| Crystal | System | Method | Remark | Result |
|---|---|---|---|---|
| adsorbed CHCN on Ni(111) | - | rev-vdW-DF2 | - | closest C(ads)–Ni(surf) contact 1.93 Å; closest N(ads)–Ni(surf) contact 1.96 Å; length of the C–H bond in the adsorbed state 1.10 Å; intramolecular C–C bond length of the adsorbed species 1.40 Å; length of the C–N bond in the adsorbed state 1.27 Å |
| Ni(acac)2 adsorbed on bare NiSi(010), in the setting Pnma, whose b is the shortest axis | coverage 0.44 per nm², intact | r2SCAN+rVV10 | the thin slab distorts; the surface is metastable, as it has a lower form | shortest bond length between an C atom of the adsorbate and an Ni atom of the surface 2.16 Å; shortest bond length between an C atom of the adsorbate and an Si atom of the surface 1.99 Å; shortest bond length between an O atom of the adsorbate and an Si atom of the surface 1.73 Å; largest C-O bond length change, adsorbed minus free molecule 0.181 Å; largest change in C–C bond distance upon adsorption 0.111 Å; largest Ni-O bond length change, adsorbed minus free molecule 0.101 Å |
| CH2CHCHC on the mixed aluminum/nickel-terminated NiAl (110) surface | - | rev-vdW-DF2 | - | closest C(ads)–Ni(surf) contact 1.91 Å; closest C(ads)–Al(surf) contact 2.13 Å; length of the longest C-C bond within the adsorbed species 1.45 Å; longest C–H bond in the adsorbed species 1.10 Å |
| cyclic fragment cyclo[CH2CH2CH2CHCH] on Ni-terminated δ-Ni2Si(100), indexed with b < a < c | - | rev-vdW-DF2 | - | closest C(ads)–Ni(surf) contact 2.09 Å; length of the longest C-C bond within the adsorbed species 1.54 Å |